Simulation summary

compound & symmetry & system & method & remark & result \\
\hline
α-cristobalite SiO2(101) with 4.9 single silanols per nm² & - & band of the rock of CH3 bonded to Al (mixed with the motion of the slab's own bonds; the higher in wavenumber of 2 such; 2 modes per cell) at the reacting site after the step Hf-O-H* + AlMe3 → Hf-O-AlMe2* + CH4 (earlier: HfCl4 binds at O-H and loses Cl as HCl, then H2O replaces the grafted group's Cl with OH, releasing HCl (three times)), 1.6 nm² cell & GGA-PBEsol & such values missed their lab check in r2SCAN+rVV10; the product may have lower forms; less sure, as it couples to atoms that were held & intensity-weighted harmonic frequency ΣI_iω_i/ΣI_i 703 cm⁻¹ \\
zircon-type HfSiO4 & - & Si_Hf-V_Hf pair, charge -4, C2 symmetry, local vibrational mode: the 3rd highest of 3 found about its light atoms, in a phonon gap & PBEsol at r2SCAN's lattice & its lab check passed, but had no case like this & harmonic wavenumber ν̃ 723 cm⁻¹ \\
H-terminated Si(110) (apart from the reaction site) & - & band of the antisymmetric Si-H stretch of SiH3 bonded to Ge (one mode per cell) at the reacting site after the step Si2H6(g) → SiH3* + SiH3* (at two bonded surface atoms (bare Si and bare Ge)), supercell cross-section 1.3 nm² & rev-vdW-DF2 & the product may have lower forms & band position (harmonic approximation) 2139 cm⁻¹ \\
hydroxyl-terminated monoclinic HfO2(-111) with 2.3 terminal and 2.3 bridged OH per nm² & - & band of the bend of CH bonded to two C and Ru (mixed with the C-C stretch of CH bonded to two C and Ru; the highest in wavenumber of 6 such; 2 modes per cell) at the reacting site after the step O-H* + RuCp2 → O-Ru(C5H5)* + CpH, supercell cross-section 1.3 nm² & rev-vdW-DF2 & such values missed their lab check in r2SCAN+rVV10; the product may have lower forms & intensity-weighted harmonic frequency ΣI_iω_i/ΣI_i 1392 cm⁻¹ \\
α-Al2O3 & R-3c & C_Al-C_O pair, charge 0, C1 symmetry, local vibrational mode: the 2nd highest of 3 & HSE06 at r2SCAN's lattice & its lab check passed, but had no case like this & harmonic wavenumber ν̃ 1154 cm⁻¹ \\
wurtzite AlN & P63mc & interstitial C, charge +1, Cs symmetry, local vibrational mode: the only one, mainly a stretch of N-C & RPBE at r2SCAN's lattice & - & harmonic wavenumber ν̃ 1713 cm⁻¹ \\
amorphous InGaZnO4 with 6.9 OH per nm² & - & loss peak (mostly the O-H stretch of OH bonded to Ga) in the infrared difference spectrum (after less before, reacting groups only, field normal to the surface, 20 cm-1 line width) of the step O-H* + MoO2Cl2 → O-MoO2Cl* + HCl, 1.2 nm² cell & r2SCAN+rVV10 & such values missed their lab check in r2SCAN+rVV10; one small patch, and a learned potential made the glass; the product may have lower forms & band position (harmonic approximation) 3814 cm⁻¹ \\
β-Si3N4(0001) with NH2 and NH coverages of 6.0 and 6.0 nm⁻² & - & gain peak (mostly the bend of NH bonded to two Si; the lower in wavenumber of 2 such) in the infrared difference spectrum (after less before, reacting groups only, field normal to the surface, 20 cm-1 line width) of the step N-H* + B2H6 → N-B2H5* + H2, supercell cross-section 1.5 nm² & r2SCAN+rVV10 & such values missed their lab check in r2SCAN+rVV10; the product may have lower forms & band position (harmonic approximation) 1149 cm⁻¹ \\